LaTaN2S (P4mm)
functional: DFT-r2SCAN
energy of formation: -1.73 eV per atom

CsSnTe3 (P-1)
functional: DFT (LDA)
volume: 38.5 Å³ per atom

Al7P4As3 (R3)
functional: DFT-r2SCAN
static permittivity: 9.8

Sr5MgO6 (C2/m), +2% biaxial strain in the (100) plane
functional: HSE06+BSE
refractive index at 589 nm with excitons: 2.018

InB3Sb2As2 (Amm2)
functional: MACE-MPA-0 (machine-learned potential)
energy of formation: 0.36 eV per atom

CsLi2F3 (Immm)
functional: DFT-PBEsol
lowest optical phonon at the zone centre (negative if imaginary): 100.8 cm⁻¹

Sr2ZnPBi (P21/m)
functional: PET-OMAD-S+D3(BJ) (machine-learned potential)
volume: 28.3 Å³ per atom

calcium magnesium dioxide (Pmmn)
functional: DFT-PBEsol
lowest optical phonon at the zone centre (negative if imaginary): 123.6 cm⁻¹
mean electronic relative permittivity: 3.671
long-wavelength refractive index (mean over directions): 1.916

LaY2Cd (P4/mmm), keeping the LaY2In lattice
functional: DFT-PBEsol
density of states within about 0.2 eV of the Fermi level: 1.398 states/eV per atom
mean Fermi velocity: 2.477 10⁵ m/s
Drude plasma energy (mean over directions): 3.608 eV
Drude plasma energy (in the basal plane): 3.706 eV
Drude plasma energy (along c): 3.402 eV
resistivity times mean free path, ρλ (mean over directions): 13.13 10⁻¹⁶ Ω m²

CaMgSi (P4/nmm)
functional: DFT-r2SCAN
energy of formation: -0.48 eV per atom

Cs3Ag3As2 (R-3m), keeping the Cs3Ag3P2 lattice
functional: DFT-PBEsol
static permittivity: 12.1

RbYF4 (P4/mmm)
functional: DFT-PBEsol
energy of formation: -3.70 eV per atom

InLaYAl (F-43m)
functional: DFT-HSE06
bulk modulus: 58 GPa

CaGa2Te4 (Cccm)
functional: DFT-PBEsol
energy of formation: -0.67 eV per atom

Ga2AlP3 (Pmm2)
functional: DFT-r2SCAN
lowest optical phonon at the zone centre (negative if imaginary): 78.08 cm⁻¹
mean lattice thermal conductivity at 300 K: 43.02 W/(m K)
mean lattice thermal conductivity at 300 K with a single isotope of each element: 44.18 W/(m K)

TiRhCu (C2/c), +4.5% (010) biaxial strain
functional: DFT-PBEsol
remark: without LO-TO splitting
top optical phonon: 268 cm⁻¹

Co7Ge (Fm-3m)
functional: PBEsol+DMFT
largest lasting moment of a d shell in the paramagnet: 0.838 μB
largest instantaneous moment of a d shell: 1.656 μB
mass enhancement of the quasiparticles: 2.126

Ag2ZnSiTe4 (I-4)
functional: PET-OMat-S (machine-learned potential)
elastic constant C44: 22.03 GPa
Poisson's ratio (Hill average): 0.329
longitudinal speed of sound in a polycrystal: 3.358 km/s
transverse speed of sound in a polycrystal: 1.695 km/s
elastic Debye temperature: 180.6 K

Nb2MoIr (Fm-3m)
functional: AM05
volume: 16.0 Å³ per atom

LaCuSn (F-43m)
functional: DFT-HSE06
density of states within about 0.2 eV of the Fermi level: 0.084 states/eV per atom

ZrZn3 (P63/mmc)
functional: DFT-PBEsol
density of states within about 0.2 eV of the Fermi level: 0.411 states/eV per atom

CaBeSbH (P3m1)
functional: DFT-PBEsol
hole mass (harmonic mean over directions): 0.477 m_e
shear modulus (Hill average): 43.68 GPa
Young's modulus (Hill average): 104.2 GPa
elastic constant C11: 139.2 GPa
elastic constant C12: 32.91 GPa

Ti2NP (R3m)
functional: DFT-PBEsol
lowest optical phonon at the zone centre (negative if imaginary): 264.5 cm⁻¹

TiCu3 (P4/mmm)
functional: DFT-r2SCAN
density of states within about 0.2 eV of the Fermi level: 0.707 states/eV per atom
mean Fermi velocity: 4.256 10⁵ m/s

Fr2K3I2Br3 (C2/m)
functional: DFT-r2SCAN
mean distance from the K site to its first shell of neighbours: 3.370 Å

BaRh2GaAs (I4mm)
functional: DFT-PBEsol
calculated band gap: 0.00 eV

BaSiP2O8 (C2/m), at 1.5 gigapascals
functional: GW (G0W0 from HSE06)
calculated smallest direct gap: 8.814 eV

NaBiHf2O6 (Imm2), -1% [001] uniaxial strain
functional: MACE-MPA-0 (machine-learned potential)
energy relative to the unstrained cell: 0.694 meV/atom
uniaxial stress, positive in tension: -1.641 GPa

PtPdSi (F-43m)
functional: SCAN
volume: 14.9 Å³ per atom

Ga3AsP2 (Cmc21)
functional: DFT-r2SCAN
calculated smallest direct gap: 1.440 eV

Sr4Mn4SnGe3 (I4mm)
functional: DFT-r2SCAN
remark: not the ground state; doubtful
bulk modulus: 43 GPa

AlIn3SnO8 (Cm)
functional: DFT (LDA)
calculated band gap: 1.44 eV